B1 P1 Ta2 (space group P6$_{3}$/mmc) by AM05 → D(E) averaged from about 0.2 eV below to about 0.2 eV above E$_{F}$ 0.223 states/eV per atom
Ga3 In2 N3 Sb2 (space group R3m) by SOGGA (remark: doubtful) → D(E) averaged from about 0.2 eV below to about 0.2 eV above E$_{F}$ 0.212 states/eV per atom
Au4 Ca1 La1 (space group Imm2) by GGA-PBEsol → D(E) averaged from about 0.2 eV below to about 0.2 eV above E$_{F}$ 0.535 states/eV per atom, arithmetic mean of the Voigt and Reuss shear moduli 16.69 GPa, VRH Young's modulus 47.08 GPa, Poisson's ratio (Voigt–Reuss–Hill average) 0.410, aggregate compressional wave velocity V$_{P}$ 3.030 km/s, transverse elastic wave velocity in the polycrystal 1.182 km/s
Cu1 La3 N3 (space group P4/mmm) by LDA → D(E) averaged from about 0.2 eV below to about 0.2 eV above E$_{F}$ 0.230 states/eV per atom
Ag3 Sn1 (space group Pmm2) by r²SCAN (remark: doubtful: the k-mesh, or the interpolation on it, may be too coarse) → D(E) averaged from about 0.2 eV below to about 0.2 eV above E$_{F}$ 0.268 states/eV per atom
Cu1 Pd2 Sn1 (space group I4/mmm) by r²SCAN → D(E) averaged from about 0.2 eV below to about 0.2 eV above E$_{F}$ 0.431 states/eV per atom, average electron speed at the Fermi level 7.326 10⁵ m/s
BaZn3Ga (space group I4mm) by r2SCAN+SOC → D(E) averaged from about 0.2 eV below to about 0.2 eV above E$_{F}$ 0.536 states/eV per atom
Au1 Hf4 Zn1 (space group Cmmm) by BLYP → D(E) averaged from about 0.2 eV below to about 0.2 eV above E$_{F}$ 0.637 states/eV per atom